Simulation summary

* MgTiN2 (R-3m), (11-20) surface, 13.5 Å film: r2SCAN+D3(BJ)-ATM ionization potential (IP) 4.16 eV
* AsSeCl (P63mc): DFT (LDA) computed direct band gap 1.002 eV
* I5K2Mn(100) (I4mm), 4.2 Å thick film: vdW-DF ionization potential (IP) 5.64 eV
* Al2O5Sr2 (Ima2): DFT-HSE06 mean atomic volume 12.4 A^3/atom
* WP2 (Cmc21), (100) surface, 9.5 Å film: DFT-r2SCAN near-Fermi-level density of states (DOS, window half-width ≈ 0.2 eV) 0.566 states/eV per atom
* Rb4AuICl2 (P2/m), Te substituting for Cl (site 2 of 2), 1 in 8: r2SCAN+D3(BJ) computed widest DOS gap near the Fermi level EF 2.535 eV, computed energy separation between the highest filled and lowest empty states 0.637 eV
* In3Rh2(0001) (P-3m1), 21.9 Å thick film: DFT-r2SCAN WF 4.33 eV
* Ti3Cu2Ga (P4/mmm): DFT (LDA) near-Fermi-level density of states (DOS, window half-width ≈ 0.2 eV) 1.008 states/eV per atom
* hafnium germanate(001) (P21212), 11.0 Å thick film: DFT (LDA) (remark: doubtful: it includes the strain energy of another functional's geometry) E_surf 3.38 J m-2
* Nb5Al3 (I4/mcm): DFT-r2SCAN lattice parameter a 10.42 Å, c lattice constant 5.070 Å, calculated density 6.580 g cm⁻³, average nearest-neighbor distance ⟨dNN⟩ 2.696 Å, closest atom–atom distance 2.535 Å
* Br6CdMn2 (P-31m), two-dimensional (2D) nanosheet, 1-layer: DFT (LDA) maximum site-projected spin moment 4.327 μB
* Hf4AlC2Sb (P-6m2), Bi substituting for Sb, 1 in 4: DFT-PBEsol near-Fermi-level density of states (DOS, window half-width ≈ 0.4 eV) 0.367 states/eV per atom
* GeIn4Se8Sn (R3m): DFT-HSE06 near-Fermi-level density of states (DOS, window half-width ≈ 0.4 eV) 0.182 states/eV per atom
* Ag3AuBa8 (R-3m), neutral gold on the silver site (AuAg), cell size N_atoms = 24: DFT-r2SCAN average outward breathing displacement of the defect's nearest neighbours -0.062 Å, maximum host-atom displacement Δr_max 0.065 Å
* BaSr2Cu, (11-20) film, about 9 Å thick (on the ordered crystal's own axes), with Eu for the outermost Ba: DFT-PBEsol total magnetic moment per atom 1.01 μB/atom
* γ-yttrium disilicate (P21/c), indium atom occupying a silicon lattice site (InSi), substitution level 1/8: r2SCAN+D3(BJ) total spin moment per cell 1 μB, maximum site-projected spin moment 0.209 μB
* BaPtSi3 (I4mm), neutral platinum on the silicon site (PtSi) (5-fold site), cell size N_atoms = 25: DFT-PBEsol near-Fermi-level density of states (DOS, window half-width ≈ 0.4 eV) 0.322 states/eV per atom
* CaSnO3 (R-3), P substituting for O, 1 in 24: DFT (LDA) total spin moment per cell 1 μB, maximum site-projected spin moment 0.328 μB
* BiGaSr (Pnma), neutral gallium on the bismuth site (GaBi), cell size N_atoms = 24: HISS near-Fermi-level density of states (DOS, window half-width ≈ 0.4 eV) 0.192 states/eV per atom
* Bi2CuS4 (C2/m): MACE-MPA-0 (machine-learned potential) heat of formation -0.27 eV per atom
* BaAg2Zn2 (I4/mmm): DFT-PBEsol compression modulus 55 GPa
* ferric arsenate(100) (Pmn21), 8.7 Å thick film: DFT-r2SCAN (remark: not the ground state) average nearest-neighbor distance ⟨dNN⟩ 1.737 Å, film thickness measured between the outermost atomic centers 8.298 Å, closest atom–atom distance 1.669 Å
* Mo4Nb5(100) (I4/mmm), 14.4 Å thick film: PET-MAD-S 1.6 (machine-learned potential) E_surf 3.14 J m-2
* antifluorite lithium oxide(311), 13.8 Å thick film: DFT-HSE06 computed direct band gap 4.203 eV